With HSE06@PBE, we obtain for cubic Na₃SbO₄ (space group P-43n, #218) (+1% biaxial strain in the (111) plane) a theoretical band gap of 4.08 eV.
With LDA (VWN), we obtain for tetragonal Pb₂HfTiO₆ (space group P4/mmm, #123) a theoretical band gap of 1.61 eV.
With PBE0@PBE, we obtain for monoclinic Sn₃Ge₂SiN₈ (space group Pm, #6) (-1% biaxial strain in the (001) plane) a theoretical band gap of 3.08 eV.
With HSE06@PBE, we obtain for a nanosheet of H₂CdO₂ (-2% biaxial strain in its plane) a theoretical band gap of 3.83 eV.
With PBE+D3(BJ), we obtain for trigonal ordered Sn₀.₅Ge₀.₅Pb₂ (space group P3m1, #156) a theoretical band gap of 0.00 eV.
With r²SCAN, we obtain for orthorhombic TiTaCo₃Al₃ (space group Pmm2, #25) (at 6 GPa) a theoretical band gap of 0.00 eV.
Calculations on rutile HfO₂ with r²SCAN yield a theoretical band gap of 4.53 eV. Measurements on HfO2 (monoclinic, P21/c) find a band gap of 5.7 eV.
With r²SCAN, we obtain for orthorhombic Mg₂ZnSe₂S (space group Cmc2₁, #36) (on the lattice of Mg2CdSe2S) a theoretical band gap of 2.77 eV.
With HSE06, we obtain for trigonal Mo₂SSeTe₂ (space group P3m1, #156) a theoretical band gap of 0.83 eV.
With mBJ, we obtain for zinc-blende ZnSe (space group F-43m) (+1% biaxial strain in the (001) plane) a theoretical band gap of 2.57 eV. As measured, unstrained ZnSe (sphalerite, F-43m) has a band gap of 2.58 eV (at Γ).
With HSE06@PBE, we obtain for tetragonal PbSnHf₂O₆ (space group P4/mmm, #123) (at 9 GPa) a theoretical band gap of 3.02 eV.
Calculations on hexagonal CdS (+1.2% biaxial strain in the (11-20) plane) with rSCAN yield a theoretical band gap of 1.40 eV. In experiments on unstrained CdS (wurtzite, P63mc), the band gap is 2.45 eV.
Calculations on Hf2Ti3CN4 (space group C2/m) (+3% biaxial strain in the (100) plane, other dimensions held) with LDA yield a theoretical band gap of 0.00 eV.
Calculations on monoclinic Mo₄SSe₃Te₄ (space group Pm, #6) (-1.6% uniaxial strain along [010]) with HSE06@PBE yield a theoretical band gap of 0.86 eV.
Calculations on tetragonal ordered Zr₀.₅Hf₀.₅O₂ (space group P-4m2, #115) (+2% biaxial strain in the (001) plane) with GW (G₀W₀@PBEsol) yield a theoretical band gap of 5.53 eV.
Calculations on monoclinic HfNbSe₄ (space group P2/m, #10) with LDA yield a theoretical band gap of 0.00 eV.